Calculated properties

## isolated slab with 8 metal-atom layers built from bulk ferroelectric Pca21 Hf$_{0.5}$Zr$_{0.5}$O$_2$ in the (011) orientation, polarization along the c axis, alternating Hf/Zr layers, per 37 Å² surface cell: 4 adsorbed H$_2$O per side, 1 H⁺ moved from the positive to the negative side
one-shot HSE06 on r2SCAN+rVV10 orbitals and geometries results
remark: not checked against measurements; the bare film is only metastable; some molecules are loosely bound and turn easily; sensitive to the arrangement of H
IP − IP_bare (each from the bulk valence band edge and averaged over both faces): 0.21 eV

## isolated slab with 8 metal-atom layers built from bulk ferroelectric Pca21 HfO$_2$ in the (101) orientation, P ∥ c, 4 H$_2$O(ads) per face, 36 Å² cell
one-shot HSE06 on r2SCAN+rVV10 orbitals and geometries results
remark: not checked against measurements; the bare film is only metastable; it may have no barrier to the lower form; some molecules are loosely bound and turn easily; sensitive to the arrangement of H; only metastable
IP − IP_bare (each from the bulk valence band edge and averaged over both faces): -0.61 eV